compound	space group	case	functional	remark	result
free-standing Hf0.5Zr0.5O2 slab (parent phase: polar orthorhombic Pca21, orientation: (111), cation layers: 5)	-	polar axis c, Hf and Zr in alternate planes, with 1 × (Cl⁻ added on the positive face and H⁺ added on the negative face) per 45 Å² cell	one-shot HSE06 on r2SCAN+rVV10 orbitals and geometries	not checked against measurements; sensitive to the arrangement of H; the k-mesh can miss a band edge	ionisation energy (polarization's positive face) 8.01 eV; ionisation energy (polarization's negative face) 6.58 eV; electron affinity (polarization's positive face) 2.85 eV; electron affinity (polarization's negative face) 1.41 eV; calculated band gap (counting any surface states) 5.2 eV
CuAu-ordered GaAlAs2	No. 115	substitutional Cr impurity at the Ga site (Cr_{Ga}), an ordered alloy	r2SCAN	-	unpaired electrons (charge +1) 2; unpaired electrons (charge 0) 3; unpaired electrons (charge -1) 4; unpaired electrons (charge -2) 5; local moment on the Cr atom (charge +1, in its PAW sphere) 2.63 μB; local moment on the Cr atom (charge 0, in its PAW sphere) 2.99 μB
N vacancy near the interface of Si3N4 deposited on the polar faces of GaN	-	1.5 Å into the amorphous Si3N4 from interface 1, the Ga face, (0001), of GaN against Si3N4, at a site bonded to 1 Ga + 2 Si	HSE06	one site in one model; shallow levels aren't counted; the defect moves or rebonds away from this site	stable charge with the Fermi level at the VBM of GaN 1 e; stable charge with the Fermi level at the CBM of GaN -1 e
the reaction CHCHCHCHC* → CHCHCHC* + CH* on N/Ti-terminated TiN(100)	-	-	rev-vdW-DF2	not checked against measurements	reaction energy (each species adsorbed separately) 0.88 eV
O–Mo pair (neutral atoms, isolated)	-	lowest electronic state found, relative to the separate atoms	scalar-relativistic MP2	not checked against measurements	interaction energy (1.3 Å apart) 0.382 eV; interaction energy (1.4 Å apart) -3.203 eV; interaction energy (1.5 Å apart) -4.786 eV
R3m InGaZnO4 with Zr substituted for 6.25% of the In atoms (7.7×10²⁰ cm⁻³)	-	crystal with Ga and Zn in separate layers, periodic array of neutral dopants, at the undoped r2SCAN lattice, no spin-orbit coupling	TASK on r2SCAN geometries	not checked against measurements	shift of the valence band edge on doping (aligned at the host's cores) -0.005 eV; spectral weight kept by the valence band edge 98 %; share of the valence band edge on Zr 0.0 %; shift of the conduction band edge on doping (aligned at the host's cores) 0.008 eV; spectral weight kept by the conduction band edge 98 %; share of the conduction band edge on Zr 0.4 %
YCoC2	Amm2	r2SCAN structure, axes a < b < c	PBEsol + Boltzmann transport with a constant mean free path	the same calculation in r2SCAN missed its lab check; the mean Hall coefficient's sign depends on the scattering that is assumed	ordinary weak-field Hall coefficient at 295 K (negative if electron-like) (field along a) 7.16 ×10⁻¹⁰ m³/C; ordinary weak-field Hall coefficient at 295 K (negative if electron-like) (field along b) 1.69 ×10⁻¹⁰ m³/C; ordinary weak-field Hall coefficient at 295 K (negative if electron-like) (field along c) -8.63 ×10⁻¹⁰ m³/C; ordinary weak-field Hall coefficient at 295 K (negative if electron-like) (averaged over directions) 0.074 ×10⁻¹⁰ m³/C
3C-SiC (F-43m) with N on 3.12% of the Si sites (1.5×10²¹ cm⁻³)	-	periodic array of neutral dopants, at the undoped r2SCAN lattice, site symmetry 3m, no spin-orbit coupling	r2SCAN	not checked against measurements; the valence band edge is ill-defined	calculated mean energy of the majority-spin N p level in the gap (above the valence band edge) 1.00 eV; calculated bottom of the majority-spin N p level in the gap (above the valence band edge) 0.79 eV; calculated top of the majority-spin N p level in the gap (above the valence band edge) 1.13 eV; filling of the majority-spin N p level in the gap 100 %; share on N of the majority-spin N p level in the gap 36 %